Simulation summary

| Compound | Space group | Theory | Remark | net magnetic moment μ [Bohr magnetons per atom] |
|---|---|---|---|---|
| geikielite (MgTiO3) | R-3 | vdW-DF3-opt2 | - | 0.0 |
| BNiTa₄ | P4/mcc | DFT-r2SCAN | - | 0.0 |
| HfInS₂ | R3̄m | r2SCAN+rVV10 | - | 0.0 |
| tungsten digermanide (WGe₂) | I4/mmm | DFT-r2SCAN | - | 0.0 |
| Cu₄Ga₃Ta₆ | Pnma | DFT-r2SCAN | - | 0.0 |
| CSbY₃ | Cmcm | DFT-r2SCAN | - | 0.1 |
| Ca₃N₄Pt | Immm | r2SCAN+rVV10 | - | 0.0 |
| B₂F₇Ga | C2 | r2SCAN+rVV10 | - | 0.0 |
| La2Rh3Cd4O2 | I4/mmm | DFT-r2SCAN | - | 0.0 |
| B₄Be₄Sc₃ | I4/mmm | DFT-PBEsol | the magnetic order is undecided | 0.0 |
| F₉Rb₂Sn₃Tl | P3c1 | DFT-r2SCAN | - | 0.0 |
| Pr2MgAu4Hg3 | R-3m | DFT-r2SCAN | 4f moments left out | 0.0 |